Computed values

## RuYCa2O6 in Pc
r2SCAN shifted to the HSE06 gap results
refractive index in the long-wavelength limit: 2.18
ion-clamped dielectric constant: 4.75
n at 589 nm: 2.29
double refraction at long wavelengths: 0.060
double refraction for 589 nm light: 0.080
Abbe no.: 11

## MnNiSe2 in P-3m1
r2SCAN shifted to the HSE06 gap results
refractive index in the long-wavelength limit: 3.48
ion-clamped dielectric constant: 12.1
n at 589 nm: 4.20
double refraction at long wavelengths: 0.037
double refraction for 589 nm light: 0.172
direct optical absorption onset E_onset at 1 μm⁻¹: 1.70 eV

## ZnNa2Ge2Se6 in I4/mcm
r2SCAN+rVV10 shifted to the HSE06 gap results
refractive index in the long-wavelength limit: 2.44
ion-clamped dielectric constant: 5.95
n at 589 nm: 2.63
double refraction at long wavelengths: 0.275
double refraction for 589 nm light: 0.328
direct optical absorption onset E_onset at 1 μm⁻¹: 2.86 eV

## Tl2SrPo2 in R-3m
r2SCAN shifted to the HSE06 gap+SOC results
refractive index in the long-wavelength limit: 3.59
ion-clamped dielectric constant: 12.9
n at 589 nm: 4.14
double refraction at long wavelengths: 0.398
double refraction for 589 nm light: 0.150
direct optical absorption onset E_onset at 1 μm⁻¹: 0.94 eV